1. CrC2 in P6/mmm: GGA-PBEsol (remark: not the ground state) formation energy 0.9 eV per atom
2. CsPbBr3 in R-3c: TPSS (remark: doubtful: it includes the strain energy of another functional's geometry) formation energy -1.4 eV per atom
3. Mn3PdNi4 in I4/mmm: SevenNet-0 (machine-learned potential) (remark: doubtful: it relaxed to a cell whose proportions differ from the given one's by over 8%) formation energy -0.1 eV per atom
4. InAlS2 in Cm: LAK (remark: doubtful: it includes the strain energy of another functional's geometry) formation energy -1.0 eV per atom
5. Ti7Sn4 in R-3m: GGA-PBEsol formation energy -0.4 eV per atom
6. Sr2Cu2ZnO2Se2 in I4/mmm: r²SCAN formation energy -1.6 eV per atom
7. Pb4HgS3Se2 in I4/mmm: WC (remark: doubtful: it includes the strain energy of another functional's geometry) formation energy -0.5 eV per atom
8. Ir2Cu3Al3 in P3m1: AM05+SOC (remark: doubtful: it includes the strain energy of another functional's geometry) formation energy -0.3 eV per atom
9. V3MnGa2C2 in P-6m2: optPBE-vdW (remark: doubtful: it includes the strain energy of another functional's geometry) formation energy -0.4 eV per atom
10. Hf4IrRhCo2 in Amm2: GGA-PBEsol formation energy -0.6 eV per atom
11. rhombohedral CuScO2: RPA@r2SCAN formation energy -2.6 eV per atom
12. Pd2NiSiGe2 in P-4m2: MACE-MPA-0 (machine-learned potential) formation energy -0.3 eV per atom
13. Hf5Sb4 in P63/mcm: optB88-vdW (remark: doubtful: it includes the strain energy of another functional's geometry) formation energy -0.3 eV per atom
14. schneiderhöhnite (Fe4As5O13): GGA-PBEsol (remark: not the ground state; doubtful: the cell isn't fully relaxed) formation energy -1.2 eV per atom
15. Lu2AsO2 in I4/mmm: SevenNet-0 (machine-learned potential) formation energy -2.7 eV per atom
16. PPbF7 in P-1: optPBE-vdW formation energy -2.6 eV per atom